Simulation summary

With BLYP, we obtain for ordered Rb0.5Na0.5Mg0.5Zn0.5As (Pmm2) a mixing enthalpy with respect to P4mm RbNaMg2As2 and P4mm RbNaZn2As2 of -15.55 meV/atom.
With MACE-MPA-0+D3(BJ) (machine-learned potential), we obtain for AgTlS2 (P-4m2) a formation energy of -0.19 eV per atom.